1. Mg3ZrIr4 (#229), 193Ir Mössbauer spectrum: DFT (r2SCAN) isomer shift against Ir metal (Ir) 0.16 mm/s